DFT results

We ran r²SCAN on tetragonal intermetallic CaNb2Tc3 in P4/mmm and found that its E_f is 0.01 eV/atom.

We ran Boltzmann equation in r2SCAN, with Sc's mass set to 138.9 on orthorhombic scandium aluminum oxide (Sc3AlO6) in Cmc2_1 (temperature: 300, mass of: Sc, mass: 138.9) and found that its relative coherence contribution to the lattice thermal conductivity at room temperature (BTE, r2SCAN, one element's mass changed) is 13.48 %, its four-phonon scattering fraction for heat-carrying modes at room temperature from the Boltzmann transport equation with r2SCAN and an altered atomic mass for one element is 7.3 %, its phonon mean free path at 50% cumulative lattice thermal conductivity at room temperature (BTE, r2SCAN, one element's mass changed) is 25.6 nm, its a-axis lattice thermal conductivity κ_lat at room temperature with mass substitution on one element (r2SCAN, phonon BTE) is 3.94 W/mK, its b-axis lattice thermal conductivity at room temperature (BTE, r2SCAN) with the atomic mass of one element changed is 2.81 W/mK and its lattice thermal conductivity along the c axis at room temperature (BTE, r2SCAN, one element's mass modified) is 5.13 W/mK.